With PBE0-D3(BJ)//ωB97X-D3(BJ), we obtain for the dissociation of gaseous InH3(CO) into InH3 and CO (remark: not checked against measurements) a bond dissociation energy at 0 K of 0.26 eV.

Calculations on the gas-phase dissociation SiEtCl → SiCl + C2H5 with PBE0-D3(BJ)//ωB97X-D3(BJ) (remark: not checked against measurements) yield a bond dissociation energy at 0 K of 2.84 eV.

With PBE0-D3(BJ)//ωB97X-D3(BJ), we obtain for the gas-phase dissociation i-C4H10 → tBu + H (parent molecule: isobutane) (remark: not checked against measurements) a bond dissociation energy at 0 K of 3.85 eV.

With PBE0-D3(BJ)//ωB97X-D3(BJ), we obtain for the dissociation of gaseous Mg(NH2)2 into Mg(NH2) and NH2 (remark: not checked against measurements) a bond dissociation energy at 0 K of 3.38 eV.